Calculated properties

CaAl<sub>4</sub> [I4/mmm], oxygen–vacancy complex (O<sub>i</sub>–v<sub>Al</sub>), vacancy on the 4e Al site, in a hole beside the vacant site | DFT-r2SCAN (remark: not checked against measurements) | ΔE<sub>f</sub> relative to the most stable O site (Al-rich limit set by E<sub>f</sub> = 0 for a native defect) 0.46 eV | ΔE<sub>f</sub> relative to the most stable O site (Ca-rich limit set by E<sub>f</sub> = 0 for a native defect) 0.06 eV | formation energy relative to the most stable O site, at the midpoint of the chemical potential range 0.10 eV
tantalum trialuminide (Al<sub>3</sub>Ta) [I4/mmm], oxygen–vacancy complex (O<sub>i</sub>–v<sub>Al</sub>), vacancy on the 2b Al site, D022 structure | DFT-r2SCAN (remark: not checked against measurements; probably only metastable against splitting into two defects) | ΔE<sub>f</sub> relative to the most stable O site (Al-rich limit set by E<sub>f</sub> = 0 for a native defect) 3.59 eV | ΔE<sub>f</sub> relative to the most stable O site (Ta-rich limit set by E<sub>f</sub> = 0 for a native defect) 0.72 eV | formation energy relative to the most stable O site, at the midpoint of the chemical potential range 1.94 eV